Computed values

Crystal, Symmetry, Functional, Result
monoclinic LaYPd2O5, Pm, SevenNet-0 (machine-learned potential), shear modulus (Hill average) 40.24 GPa; Young's modulus (Hill average) 108.7 GPa; highest zone-centre vibration of the computed cell 528.5 cm⁻¹; energy of mixing from La2Pd2O5 and Y2Pd2O5 in the P42/m structure 8.334 meV/atom; Poisson's ratio (Hill average) 0.350; longitudinal speed of sound in a polycrystal 4.964 km/s
monoclinic HfSiGe2O8, P2/m, PET-OMat-S (machine-learned potential), shear modulus (Hill average) 128.2 GPa; Young's modulus (Hill average) 321.9 GPa; Poisson's ratio (Hill average) 0.256; longitudinal speed of sound in a polycrystal 7.678 km/s; transverse speed of sound in a polycrystal 4.400 km/s; elastic Debye temperature 674.9 K